Computed values

Task: estimate the r2SCAN meta-GGA result for a neutral zirconium vacancy in a sheet of ZrS2 (periodic cell with 36 atoms).
Answer: ionization energy 6.6 eV